Calculated properties

[r2SCAN with spin–orbit coupling] Sr3Sc2Si3O12 [Ia-3d]: valence-band spin splitting = 0.00 meV, valence-band linear Rashba/Dresselhaus spin-splitting coefficient = 0.00 eV Å, conduction-band spin splitting = 0.00 meV, conduction-band spin-splitting constant α = 0.00 eV Å
[r2SCAN with spin–orbit coupling] triclinic C11H15N3O3S [No. 2]: valence-band spin splitting = 0.00 meV, valence-band linear Rashba/Dresselhaus spin-splitting coefficient = 0.00 eV Å, conduction-band spin splitting = 0.00 meV, conduction-band spin-splitting constant α = 0.00 eV Å
[r2SCAN with spin–orbit coupling] trigonal TlTaTeO6 [No. 149]: valence-band spin splitting = 0.00 meV, conduction-band spin splitting = 0.00 meV, conduction-band spin-splitting constant α = 0.08 eV Å
[r2SCAN with spin–orbit coupling] Sr2ZnTe2F2 [P-4m2]: valence-band spin splitting = 0.00 meV, valence-band linear Rashba/Dresselhaus spin-splitting coefficient = 0.10 eV Å, conduction-band spin splitting = 0.00 meV, conduction-band spin-splitting constant α = 0.22 eV Å
[r2SCAN with spin–orbit coupling] rhombohedral K5Na3Cl8 [No. 166]: valence-band spin splitting = 0.00 meV, valence-band linear Rashba/Dresselhaus spin-splitting coefficient = 0.00 eV Å, conduction-band spin splitting = 0.00 meV, conduction-band spin-splitting constant α = 0.00 eV Å
[r2SCAN with spin–orbit coupling] orthorhombic K2UW2O10 [No. 62]: valence-band spin splitting = 0.00 meV, valence-band linear Rashba/Dresselhaus spin-splitting coefficient = 0.00 eV Å, conduction-band spin splitting = 0.00 meV, conduction-band spin-splitting constant α = 0.00 eV Å
[r2SCAN with spin–orbit coupling] C7H6N2O2S [Pna21]: valence-band spin splitting = 0.00 meV, conduction-band spin splitting = 0.00 meV
[r2SCAN with spin–orbit coupling] monoclinic SrGeN2 [No. 14]: valence-band spin splitting = 0.00 meV, valence-band linear Rashba/Dresselhaus spin-splitting coefficient = 0.00 eV Å, conduction-band spin splitting = 0.00 meV, conduction-band spin-splitting constant α = 0.00 eV Å
[r2SCAN with spin–orbit coupling] orthorhombic AlAsS4 [No. 16]: valence-band spin splitting = 0.00 meV, conduction-band spin splitting = 0.00 meV
[r2SCAN with spin–orbit coupling] Sr6Bi2Al12O27 [R3]: valence-band spin splitting = 0.00 meV, conduction-band spin splitting = 41 meV, conduction-band spin-splitting constant α = 0.19 eV Å
[r2SCAN with spin–orbit coupling] CdIn6Br8 [R-3]: valence-band spin splitting = 0.00 meV, valence-band linear Rashba/Dresselhaus spin-splitting coefficient = 0.00 eV Å, conduction-band spin splitting = 0.00 meV, conduction-band spin-splitting constant α = 0.00 eV Å
[r2SCAN with spin–orbit coupling] triclinic C24H18N10O10 [No. 2]: valence-band spin splitting = 0.00 meV, valence-band linear Rashba/Dresselhaus spin-splitting coefficient = 0.00 eV Å, conduction-band spin splitting = 0.00 meV, conduction-band spin-splitting constant α = 0.00 eV Å
[r2SCAN with spin–orbit coupling] orthorhombic AcO(NO3) [No. 59]: valence-band spin splitting = 0.00 meV, valence-band linear Rashba/Dresselhaus spin-splitting coefficient = 0.00 eV Å, conduction-band spin splitting = 0.00 meV, conduction-band spin-splitting constant α = 0.00 eV Å
[r2SCAN with spin–orbit coupling] C6H9N5Pd [P-1]: valence-band spin splitting = 0.00 meV, valence-band linear Rashba/Dresselhaus spin-splitting coefficient = 0.00 eV Å, conduction-band spin splitting = 0.00 meV, conduction-band spin-splitting constant α = 0.00 eV Å
[r2SCAN with spin–orbit coupling] 6H-RbMgCl3 [No. 194]: valence-band spin splitting = 0.00 meV, valence-band linear Rashba/Dresselhaus spin-splitting coefficient = 0.00 eV Å, conduction-band spin splitting = 0.00 meV, conduction-band spin-splitting constant α = 0.00 eV Å
[r2SCAN with spin–orbit coupling] rhombohedral LiAgSn2Cl6 [No. 146]: valence-band spin splitting = 33 meV, conduction-band spin splitting = 100 meV, conduction-band spin-splitting constant α = 0.54 eV Å
[r2SCAN with spin–orbit coupling] monoclinic C12H6O4S2 [No. 14]: valence-band spin splitting = 0.00 meV, valence-band linear Rashba/Dresselhaus spin-splitting coefficient = 0.00 eV Å, conduction-band spin splitting = 0.00 meV, conduction-band spin-splitting constant α = 0.00 eV Å
[r2SCAN with spin–orbit coupling] tetragonal CdAs2 [No. 98]: valence-band spin splitting = 5 meV, valence-band linear Rashba/Dresselhaus spin-splitting coefficient = 0.35 eV Å, conduction-band spin splitting = 0.00 meV, conduction-band spin-splitting constant α = 0.11 eV Å
[r2SCAN with spin–orbit coupling] C6H8O4Zn [P-1]: valence-band spin splitting = 0.00 meV, valence-band linear Rashba/Dresselhaus spin-splitting coefficient = 0.00 eV Å, conduction-band spin splitting = 0.00 meV, conduction-band spin-splitting constant α = 0.00 eV Å
[r2SCAN with spin–orbit coupling] triclinic C12H12CdN12 [No. 2]: valence-band spin splitting = 0.00 meV, valence-band linear Rashba/Dresselhaus spin-splitting coefficient = 0.00 eV Å, conduction-band spin splitting = 0.00 meV, conduction-band spin-splitting constant α = 0.00 eV Å
[r2SCAN with spin–orbit coupling] orthorhombic RbC2N2I3 [No. 59]: valence-band spin splitting = 0.00 meV, valence-band linear Rashba/Dresselhaus spin-splitting coefficient = 0.00 eV Å, conduction-band spin splitting = 0.00 meV, conduction-band spin-splitting constant α = 0.00 eV Å
[r2SCAN with spin–orbit coupling] cubic LiScIrSb [No. 216]: valence-band spin splitting = 29 meV, conduction-band spin splitting = 0.00 meV
[r2SCAN with spin–orbit coupling] monoclinic KPbVO5 [No. 15]: valence-band spin splitting = 0.00 meV, valence-band linear Rashba/Dresselhaus spin-splitting coefficient = 0.00 eV Å, conduction-band spin splitting = 0.00 meV, conduction-band spin-splitting constant α = 0.00 eV Å
[r2SCAN with spin–orbit coupling] Ag3SbSe4 [Pmn21]: valence-band spin splitting = 8 meV, valence-band linear Rashba/Dresselhaus spin-splitting coefficient = 0.12 eV Å, conduction-band spin splitting = 0.00 meV, conduction-band spin-splitting constant α = 0.07 eV Å